Simulation summary

At the DFT-r2SCAN level, IrYGe2 (#71) shows a net moment of 0.00 μB per atom.
At the DFT-r2SCAN level, Al4C2SeS (#7) shows a net moment of 0.00 μB per atom.
According to DFT-r2SCAN, Co7Ti (#225) has a net moment of 1.32 μB per atom.
At the r²SCAN+U level, V3CaO6 (#14) shows a net moment of 0.50 μB per atom.
According to DFT-r2SCAN, Al6CoFe5 (#10) (remark: the magnetic order is undecided) has a net moment of 0.00 μB per atom.
According to r²SCAN+rVV10, ordered Hg0.25Cd0.75Te (#215) has a net moment of 0.00 μB per atom.
According to r²SCAN+rVV10, Ruddlesden-Popper Al2La2SrO7 has a net moment of 0.00 μB per atom.
At the DFT-r2SCAN level, barium monoferrite (Fe2BaS4) (#87) shows a net moment of 0.00 μB per atom.
At the r²SCAN+rVV10 level, Sr2(NO3)(OH)3 (P-62m) shows a net moment of 0.00 μB per atom.
According to r²SCAN+U+rVV10, TiNiF6 (#148) has a net moment of 0.00 μB per atom.
At the r²SCAN+U level, CoZnF6 (#148) shows a net moment of 0.00 μB per atom.
According to r²SCAN+rVV10, GaInCu2S4 (#121) has a net moment of 0.00 μB per atom.
At the DFT-r2SCAN level, Fe4Nb4Si7 (#139) shows a net moment of 0.00 μB per atom.
According to DFT-r2SCAN, Rh2LaLiAs2 (#164) has a net moment of 0.00 μB per atom.
According to DFT-r2SCAN, GaCoMg (#63) has a net moment of 0.45 μB per atom.
At the DFT-r2SCAN level, FeTa (#166) shows a net moment of 0.00 μB per atom.